Simulation summary

melt-quenched amorphous InGaZnO4 (quench rate 270 K/ps), O atom (bonded to 2 In and 1 Zn at 1.93 to 2.11 Å), defect-free, quenched sample 2 by LAK on r²SCAN geometries (remark: such values missed their lab check; a learned potential made the glass) => ¹⁷O C_Q 5.00 MHz